Crystal, System, Functional, Remark, Initial-state energy (molecule next to the bond) referenced to the free gas and the bare glass [eV]
amorphous HfSiO4, "reaction Hf-O + H2S → Hf-SH + H-O of one molecule with one Hf-O bond, at one 2.07 Å bond picked as typical, with the attacked Hf bonded to 6 O, and the leaving O to 1 Si and 2 Hf at angles of 100° and 141° to the bond", rev-vdW-DF2 on r²SCAN+rVV10 geometries, not checked against measurements; a learned potential made the glass; the search is unsure in glasses with a metal, 1.26